Calculated properties

* monoclinic AlWO4(111) slab in #14: r²SCAN+U γ_surf 1.51 J m⁻²
* Zr3Nb2Ge3 in P63/mcm: r2SCAN magnetization M 0.00 Bohr magnetons per atom
* tetragonal LiLa2CuO2Te2 in #115: HSE06 calculated bandgap energy 2.68 eV
* triclinic VSiO(PO4)2 in #2: r2SCAN magnetization M 0.00 Bohr magnetons per atom
* cubic NiCu7 in #225: r2SCAN V/N 11.3 Å³ per atom
* monoclinic Cu2In2Se3S(001) slab in #5: r2SCAN γ_surf 0.45 J m⁻²
* orthorhombic ThPd5Cd2(201) slab in #55: RPBE ΔE_H (RPBE) -0.13 eV
* trigonal Rh3Pt2Ge in #156: r²SCAN+rVV10 V/N 14.2 Å³ per atom
* cubic NaLa2Sb3O11 in #201: HSE06 calculated bandgap energy 2.70 eV
* Sr7CdO8 in Fm-3m: r2SCAN magnetization M 0.00 Bohr magnetons per atom
* hexagonal KB21H18 in #176: HSE06 calculated bandgap energy 5.40 eV
* beta-RhBi2: r²SCAN+rVV10 ρ 11.34 g/cm^3, formation energy with respect to competing phases 20 meV/atom, cohesive energy Ec 3.85 eV per atom, total DOS at the Fermi energy 0.18 per eV per atom [lab value: RhBi2 (arsenopyrite, P21/c): density 11.79 g/cm³ (298 K)]
* monoclinic AcCuTeSe in #14: r²SCAN+rVV10 compression modulus 58 GPa
* triclinic Tl8Al4Si2Te3Se11 in #1: G₀W₀@r²SCAN calculated G0W0 band gap 1.62 eV
* orthorhombic Ta5Ni13Pd2 in #59: r2SCAN ρ 12.53 g/cm^3, formation energy with respect to competing phases 29 meV/atom, cohesive energy Ec 5.75 eV per atom, total DOS at the Fermi energy 0.56 per eV per atom
* tetragonal Ba2Sc8Ni7Sb8S2 in #115: r2SCAN ρ 6.05 g/cm^3, formation energy with respect to competing phases 34 meV/atom, cohesive energy Ec 4.70 eV per atom, total DOS at the Fermi energy 0.07 per eV per atom
* α-bismuth(III) oxide in #14: the study of doping limits (r²SCAN, against HSE06's band edges) p-type pinning level E_pin − E_VBM 0.89 eV, n-type doping limit (E_CBM − EF) 0.76 eV
* cubic LiSbSe2 in #227: r²SCAN+rVV10 ΔHf -0.71 eV per atom
* tetragonal Ti29N30 in #83: r2SCAN elongation of the equilibrium crystal shape 1, Wulff shape flatness 1.08, surface area fraction of the dominant form on the equilibrium crystal shape 58 %, weighted surface energy of the Wulff shape 1.48 J m⁻², E_f of a 5 nm nanoparticle -1.797 eV per atom, ECS sphericity 0.81
* monoclinic LiMg2CdAlS5(100) slab in #9: r²SCAN+rVV10 (remark: may be polar) γ_surf 0.74 J m⁻²
* KCd26Se26I in F-43m: HSEsol magnetization M 0.00 Bohr magnetons per atom
* Ta2SiC3 in P-3m1: r2SCAN magnetization M 0.00 Bohr magnetons per atom
* tetragonal NbPt3(112) slab in #139: r2SCAN adsorption energy of the undissociated H2 molecule with the r²SCAN meta-GGA -0.34 eV
* rhombohedral Ta6WFe6 in #166: r2SCAN modulus of rigidity (G) 101 GPa, Young's modulus 262 GPa